DFT results

1. rhombohedral FeAgCl6 (R3, #146): r2SCAN+U+rVV10 maximum local magnetic moment 4.05 μ_B, saturation magnetisation μ_0M_s 0.00 T, energy of the lowest non-ferromagnetic order relative to the ferromagnetic state -4 meV per magnetic atom